PBEsol run on hydroxylated α-cristobalite SiO₂(101) (single silanols, 4.9 OH/nm²), band of the O-H stretch of hydrogen-bonded OH bonded to Si (2 modes per cell) at the reacting site before the step Hf-O-H* + HfCl4 → Hf-O-HfCl3* + HCl (earlier: HfCl4 binds at O-H and loses Cl as HCl, then H2O replaces the grafted group's Cl with OH, releasing HCl (three times)), 1.6 nm² cell finished: mean length of the stretching bonds = 1.004 Å
PBEsol run on otherwise H-covered Si(110), band of the symmetric Si-H stretch of SiH2 bonded to Cl and Ge (one mode per cell) at the reacting site after the step SiH2Cl2(g) → SiH2Cl* + Cl* (at two bonded surface atoms (bare Ge and bare Ge)), 1.3 nm² cell (remark: the product may have lower forms) finished: mean length of the stretching bonds = 1.497 Å
r²SCAN+rVV10 run on β-Si₃N₄(0001) with NH₂ and NH coverages of 6.0 and 6.0 nm⁻², band of the Si-N stretch of NH2 bonded to Si (mixed with the motion of the slab's own bonds; one mode per cell) at the reacting site before the step N-H* + SiH3(NiPr2) → N-SiH3* + HNiPr2, 1.5 nm² cell finished: mean length of the stretching bonds = 1.728 Å, Cartesian force constant between the bond's two atoms (along the bond) = 20.2 eV/Å², share of the named motion in the band = 67 %